Within LDA, a neutral Rh vacancy in Mg2ZrRh [F-43m] (32-atom cell, from the pure elements) is found to have a formation energy of 3.07 eV.

Within PET-OMat-S (machine-learned potential), neutral Se on the Mo site (Se_Mo) in ordered W0.75Mo0.25SeTe [P-6m2] (pure-element reservoirs, 48-atom supercell) (remark: doubtful: it includes the strain energy of another functional's geometry) is found to have a formation energy of 4.20 eV.

A neutral Ir vacancy (V_Ir) in IrMnTiGe [F-43m] (pure-element reservoirs, 32-atom supercell) was studied in PBEsol, where its formation energy equals 1.72 eV.

A neutral Al vacancy (site 3 of 3) in ScCo4Al3 [P4/mmm] (32-atom cell, from the pure elements) was studied in r²SCAN, where its formation energy equals 3.76 eV.

A neutral Si vacancy (Vac_Si) in VTi3Si2Ge2 [Pmmm] (pure-element reservoirs, 32-atom supercell) was studied in PBEsol, where its formation energy equals 2.12 eV.

A neutral O interstitial (O_i) in Rh4YLa2Sb3 [P-4m2] (pure-element reservoirs, 30-atom supercell) was studied in r²SCAN, where its formation energy equals -4.08 eV.

A neutral P vacancy (V_P) (site 1 of 4) in Al3Ga4P7 [Imm2] (pure-element reservoirs, 28-atom supercell) was studied in r2SCAN+D3(BJ)-ATM, where its formation energy equals 4.30 eV.

A neutral Au-on-Nb antisite in Zr2NbAu [P4/mmm] (32-atom cell, from the pure elements) was studied in MACE-MPA-0 (machine-learned potential), where its formation energy equals -0.60 eV.

Within r2SCAN-L, a neutral Bi vacancy (V_Bi) (next to 3 P and 3 S) in Bi3PS3 [P21/m] (pure-element reservoirs, 28-atom supercell) (remark: doubtful: it includes the strain energy of another functional's geometry) is found to have a formation energy of 3.15 eV.

A neutral He interstitial (He_i) in Al8RhY2 [P4/mmm] (pure-element reservoirs, 33-atom supercell) was studied in PET-MAD-S 1.6 (machine-learned potential), where its formation energy equals 1.43 eV.

Within r2SCAN+rVV10, a neutral Br vacancy (V_Br) (site 1 of 4) in TcBr3 [Pmmn] (32-site supercell, μ_Br at the Br-rich limit) is found to have a formation energy of 2.81 eV.

Neutral Cd on the Sc site (Cd_Sc) in ordered Sc2Cd0.5Zn0.5O4 [F-43m] (pure-element reservoirs, 28-atom supercell) was studied in TM (remark: doubtful: it includes the strain energy of another functional's geometry), where its formation energy equals 7.93 eV.